Simulation summary

monoclinic RhAu<sub>3</sub>Cu<sub>4</sub> (space group C2/m, monoclinic), (100) face, film thickness 6.0 Å by HSE → work function 4.83 eV
rhombohedral SrNiAl<sub>2</sub> (space group R-3m, rhombohedral), (11-20) face, film thickness 8.3 Å by HSE → work function 3.47 eV
tetragonal Ca<sub>3</sub>CuN<sub>2</sub>O (space group P4/mmm, tetragonal), (110) face, film thickness 7.4 Å by HSE → work function 3.45 eV
TiPd4Al3 (space group R-3m), (11-20) surface, 8.7 Å film by HSE12 → work function 4.63 eV
monoclinic CaAuInGa (space group C2/m, monoclinic), (110) face, film thickness 8.2 Å by r2SCAN+D4 → work function 3.04 eV
orthorhombic CaNbBi<sub>2</sub>O<sub>8</sub> (space group Cmmm, orthorhombic), (010) face, film thickness 3.6 Å by HSE12 → work function 5.54 eV
tetragonal Mo<sub>2</sub>IrCo (space group P4/mmm, tetragonal), (110) face, film thickness 3.8 Å by MS0 → work function 4.47 eV
orthorhombic HfNb<sub>2</sub>P (space group Cmcm, orthorhombic), (010) face, film thickness 4.9 Å by r²SCAN → work function 3.73 eV
monoclinic MoSi<sub>3</sub>C<sub>4</sub> (space group Cm, monoclinic), (010) face, film thickness 7.7 Å by HSE → work function 4.56 eV
Ir4RhAl5 (space group P4/mmm), (110) surface, 4.2 Å film by DFT-LDA → work function 5.16 eV
D023 ZrAl3 (space group I4/mmm), (100) surface, 4.0 Å film by GGA-PBEsol → work function 4.01 eV [lab value: ZrAl3 (phase not stated): work function 3.31 eV (1400 K, approximate)]
Hf<sub>4</sub>VC<sub>5</sub>, (001) surface slab, slab thickness ca. 11 Å, Miller indices {100} in the underlying cubic lattice, Si substitution at the outermost C positions by HSE → work function 4.26 eV
hexagonal ScOsGe (space group P-62m, hexagonal), (10-10) face, film thickness 18.0 Å by HSEsol (remark: doubtful) → work function 4.23 eV
Sn2S3Te, neutral Te vacancy in a sheet, 36-atom cell by HSE (remark: doubtful) → work function 4.91 eV
tetragonal TiTaCu (space group P4/nmm, tetragonal), (100) face, film thickness 9.5 Å by WC → work function 3.69 eV
rhombohedral CuAl<sub>4</sub> (space group R-3m, rhombohedral), (10-11) face, film thickness 7.3 Å by GGA-PBEsol → work function 4.25 eV